DFT results

(101)-oriented alpha-cristobalite SiO2 with 4.9 Q3 Si-OH surface sites per nm², band of the Hf-O stretch of OH bonded to Hf and Zr (one mode per cell) at the reacting site after the step Hf-O-H* + Zr(NMe2)4 → Hf-O-Zr(NMe2)3* + HNMe2 (earlier: HfCl4 binds at O-H and loses Cl as HCl, then H2O replaces the grafted group's Cl with OH, releasing HCl (three times)), A_cell = 1.6 nm²
functional: r2SCAN+rVV10
remark: such values missed their lab check in r2SCAN+rVV10; the product may have lower forms; less sure, as it couples to atoms that were held
vibrational frequency in the harmonic approximation: 587 cm⁻¹
harmonic wavenumber with deuterium substituted for hydrogen: 576 cm⁻¹